[PBE+D3(BJ)] NaTl-type NaIn: heat of formation = -0.18 eV atom⁻¹
[PBEsol] SnHgS₂ [P4/mmm]: heat of formation = -0.28 eV atom⁻¹
[r²SCAN] Sn4Ge7Si [P3m1]: heat of formation = 0.08 eV atom⁻¹
[LDA] GaAl7 [R-3m]: heat of formation = 0.00 eV atom⁻¹
[RPBE] RuAuGe₂ [Pmn2₁] (remark: doubtful: it includes the strain energy of another functional's geometry): heat of formation = -0.01 eV atom⁻¹
[rev-vdW-DF2] CdCuO₂ [P4/mmm]: heat of formation = -0.84 eV atom⁻¹
[r2SCAN+rVV10+SOC] molybdenum(IV) selenide (MoSe₂), free-standing 2D crystal: heat of formation = -0.68 eV atom⁻¹
[LDA] Zr₃Nb₂O₁₀ [C2/m] (remark: doubtful: it includes the strain energy of another functional's geometry): heat of formation = -3.48 eV atom⁻¹
[WC] Al₅P₂As₂Sb [Imm2] (remark: doubtful: it includes the strain energy of another functional's geometry): heat of formation = -0.42 eV atom⁻¹
[PBE] V3Mo3C4 [Amm2]: heat of formation = -0.04 eV atom⁻¹
[LDA] Ge₃S₂Se₄ [P3̄m1] (remark: doubtful: it includes the strain energy of another functional's geometry): heat of formation = -0.21 eV atom⁻¹
[LDA] In₄Te₂SeS [P3m1]: heat of formation = -0.41 eV atom⁻¹
[PBE] LiNiIn₄ [I4/mcm]: heat of formation = -0.16 eV atom⁻¹
[RPBE] CdZnTe₂ [R3m] (remark: doubtful: it includes the strain energy of another functional's geometry): heat of formation = -0.46 eV atom⁻¹
[PBEsol] Al₃InO₆ [R3] (remark: doubtful: it includes the strain energy of another functional's geometry): heat of formation = -2.66 eV atom⁻¹
[PET-OMat-S (machine-learned potential)] CrMoAl8 [C2/m]: heat of formation = -0.16 eV atom⁻¹
[SevenNet-l3i5 (machine-learned potential)] Sc5Al2As7 [C2/m]: heat of formation = -1.00 eV atom⁻¹
[r2SCAN+rVV10] ditantalum pentoxide (Ta₂O₅) [Pbam] (remark: doubtful: it includes the strain energy of another functional's geometry): heat of formation = -2.99 eV atom⁻¹ [experiment: Ta2O5 (β): formation enthalpy = -489 kcal/mol (powder, 298.15 K, combustion bomb calorimetry)]
[PET-MAD-S 1.6 (machine-learned potential)] LiInSe2 [P3m1]: heat of formation = -0.97 eV atom⁻¹
[r²SCAN] WHfS2Se2 [P-6m2] (remark: doubtful: it includes the strain energy of another functional's geometry): heat of formation = -0.97 eV atom⁻¹
[MS2] InBPAs [R3m] (remark: doubtful: it includes the strain energy of another functional's geometry): heat of formation = 0.29 eV atom⁻¹
[WC] thallium arsenic selenide (Tl₃AsSe₃) [R3m] (remark: doubtful: it includes the strain energy of another functional's geometry): heat of formation = -0.25 eV atom⁻¹
[PBE] diniobium pentoxide (Nb₂O₅) [Cmmm]: heat of formation = -2.69 eV atom⁻¹ [experiment: Nb2O5 (phase not stated): formation enthalpy = -1896.5 kJ/mol, or -2.808 eV/atom]
[vdW-DF] IrCu₅ [C2/m]: heat of formation = 0.05 eV atom⁻¹